Simulation summary

CuPt-ordered Ga0.5Al0.5As, sulfur substituting for arsenic (SAs) (next to 3 Al and 1 Ga), substitution level 1/14; PBE; calculated widest gap near the Fermi level: 0.710 eV; calculated gap between filled and empty levels: 0.000 eV
delafossite copper indium oxide [R-3m], (11-20) face, film thickness 5.0 Å; PBEsol; ionization potential: 4.7 eV
Sn2Si4C5Ge [Cm], Sb substituting for Si (site 1 of 4), 1 in 12; r2SCAN; density of states within about 0.4 eV of the Fermi level: 0.093 states/eV per atom
Pd4SeS7 [R3]; PBE; volume: 18 Å³ per atom